Computed values

compound  system  theory  remark  result
interstitial H near the interface of Al2SiO5 on GaN(0001)  2.4 Å into the GaN from interface 2, the N face, (000-1), of GaN against Al2SiO5, bonded to 1 Ga + 1 N at charge +1, bonded to 2 Ga at charge -1  DFT-HSE06  one site in one model; one charge is only metastable; this method missed its lab check  Fermi level position above the GaN VBM where the stable charge state changes between +1 and 0 4.62 eV; energy from the +1/0 defect transition level up to the GaN CBM -1.41 eV; ε(+1/0) − E_VBM, a-Al2SiO5 5.57 eV; E_CBM(a-Al2SiO5) − ε(+1/0) 0.15 eV; Fermi level position above the GaN VBM where the stable charge state changes between +1 and -1 3.25 eV; energy from the +1/-1 defect transition level up to the GaN CBM -0.04 eV
N on O's site near the interface of SiO2 on the polar faces of GaN  1.2 Å into the amorphous SiO2 from interface 2, the N face, (000-1), of GaN against SiO2, at a site bonded to 2 Si  TASK  one site in one model; a metastable level in HSE06; the same calculation in HSE06 missed its lab check  Fermi level position above the GaN VBM where the stable charge state changes between 0 and -1 1.24 eV